Calculated properties

compound & symmetry & case & theory & result \\
\hline
monoclinic Pb₃Sn₂S₂Te₃ (010) surface & Cm & 4.4 Å film & HISS+SOC & theoretical Eg^dir 1.626 eV \\
Ca4MgSn3 & C2/c & - & OFR2 & density of states within about 0.4 eV of the Fermi energy 0.638 states/eV per atom \\
tetragonal TiVCrMn (110) surface & P4mm & 8.2 Å film & PBEsol & density of states within about 0.2 eV of the Fermi energy 1.337 states/eV per atom \\
SrRhZnIn & R3m & neutral In-on-Zn antisite, 32-atom cell, from the pure elements & PBEsol & energy of formation -0.1 eV \\